Calculations on randomly placed H atoms on N sites in W2N [I41/amd] (3.1 per 100 lattice sites, or 9% of the N sites) with GGA-PBEsol yield a g(EF), electronic density of states per atom at the Fermi level of 0.50 states/(eV atom).
Calculations on an antiparallel bilayer of HfSe2 with its upper layer shifted 1/6 of the cell's long diagonal from AbC CbA stacking (sites lettered from the bottom, anions in capitals, AbC AcB is at 1/3) with r2SCAN+rVV10 (remark: not checked against measurements) yield an E − E(AbC AcB) of 41.11 meV per unit cell, an interlayer separation measured between the facing planes of atoms of 3.500 Å and an electrostatic potential jump from the vacuum below to the vacuum above of 13.1 mV.
Calculations on the reaction MoO(HCl)(NH2)Cl2* → MoO(NH2)Cl2* + HCl* on Mo/N-terminated β-Mo2N(001) with optB88-vdW//rev-vdW-DF2 (remark: this method puts whole depositions too far uphill) yield a reaction energy with each species adsorbed separately of -0.08 eV.
Calculations on a Zn atom (bonded to 4 O; 3.88 Å from the defect) at an O vacancy holding one H (charge +1; as H on metal; the missing O was bonded to 3 In and 1 Zn; nearest metals Zn at 1.9 Å, In at 2.2 Å, In at 2.3 Å, In at 2.7 Å and Zn at 3.6 Å) in a-In–Ga–Zn–O with cation ratio In:Ga:Zn = 1:1:2 with LAK on r2SCAN geometries (remark: such values missed their lab check; a learned potential made the glass; includes a lasting rearrangement of the glass) yield a C_Q (e²qQ/h) of ⁶⁷Zn of 21.5 MHz.